hexagonal LiSe (P63/mmc, #194) by r2SCAN+D4 → E_form -0.99 eV/atom
orthorhombic La3Cu9Zn2 (Immm, #71) by r2SCAN meta-GGA → clean-limit coherence length (r2SCAN) 442 nm, defect-free London length λ_L 65 nm, λ⟨ω²⟩ (r2SCAN) 72 meV², r2SCAN logarithmically averaged phonon energy ħω_log 8.9 meV
Sr4Re6O19 (I23) by a learned potential, Reuss's bound at 300 K, on a structure that the potential relaxed and DFT didn't → Reuss-averaged bulk modulus B_R at 300 K (ML potential) 125.5 GPa
orthorhombic BeGa2O4 (Pnma, #62), start: r²SCAN, carriers: holes by G₀W₀@r2SCAN, with spin-orbit coupling where it matters, at 300 K → p-type DOS effective mass m_d* at the G₀W₀ level 1.56 m0